Calculated properties

compound  space group  experiment  functional  modulus of elasticity in shear [GPa]  Young modulus [GPa]
PtSbI  Pmmn  -  r2SCAN+D3  19  48
SrNiGa$_{3}$  No. 107  -  r2SCAN  37  94
scheelite-type yttrium orthovanadate  No. 88  YVO4 (I41/amd): Young's modulus 133 GPa  PBEsol  61  161
Zr$_{4}$Fe$_{7}$Si  No. 58  -  r2SCAN  90  223
ordered Zr$_{0.25}$Ti$_{0.75}$N  No. 65  -  r2SCAN  183  451
PtGeSe$_{4}$  No. 10  -  r2SCAN+D4  25  63
TaMnGa$_{6}$  No. 123  -  r2SCAN  58  146
Sc$_{3}$Rh$_{4}$Hg$_{2}$H  No. 139  -  PBEsol  31  87
Nd$_{3}$YSe$_{6}$  No. 146  -  r2SCAN  19  52
LiY$_{2}$FeO$_{6}$  No. 14  -  r2SCAN+rVV10  82  208
Ta14AuS2  I4/mmm  -  r2SCAN  48  132
NaY2Se3  P63/mmc  -  r2SCAN  25  64